DFT results

Task: estimate the r²SCAN+rVV10 result for F-43m BP(110) on Pnma CaTiO3(001).
Answer: work per unit area to separate the interface into two free surfaces 1.44 J/m2, minimum interfacial distance 1.47 Å and interface dipole 2.05 eV

Q: What does r²SCAN+rVV10 give for Ir(111) on Al2SiO5(101) (andalusite structure) (remark: this method failed a lab check: a work of adhesion's change between two substrates)?
A: The reversible work per unit area to separate the interface into two free surfaces is 0.870 J/m2, the min(W$_{sep}$, 2γ_metal) is 0.874 J/m2 and the contact angle is 134 degrees.